Compound & System & Theory & Remark & Core-level C 1s binding-energy shift (relative to C bonded to 2 H, N and C in gaseous SiMe3(NC4H8)) [eV] \\
\hline
hydroxylated α-cristobalite SiO$_2$(101) (single silanols, 4.9 OH/nm²) & C atom (in C6H14NSi; bonded to 2 H, N and C; one of 2 alike) of the adsorbed product of the step O-H* + SiMe3(NC4H8) → O-SiMe2(NC4H8)* + CH4, surface concentration Γ = 0.61 nm⁻² & PBEsol ΔSCF on r2SCAN+rVV10 geometries & not checked against measurements; the product may have lower forms & 0.05 \\